{"formula": "In7P2As2Sb3", "sg": "R3m", "case": "uniaxial strain ε = -2.4% along [0001]", "xc": "PBEsol", "remark": "without LO-TO splitting", "top optical phonon [cm-1]": 302}